missing O atom near the interface of amorphous ZrO2 with amorphous Al2O3, 0.6 Å into the amorphous ZrO2 from interface 1, at a site bonded to 3 Zr by HSE06 (remark: one site in one model; not converged with the cell's size; a lower structure may be missing; this method missed its lab check) -> thermodynamic charge-state transition energy (+2/+1) measured from the valence band top of amorphous ZrO2 4.00 eV, conduction band minimum of amorphous ZrO2 minus the (+2/+1) charge transition level 1.07 eV, thermodynamic charge-state transition energy (+2/+1) measured from the valence band top of amorphous Al2O3 4.04 eV, conduction band minimum of amorphous Al2O3 minus the (+2/+1) charge transition level 1.39 eV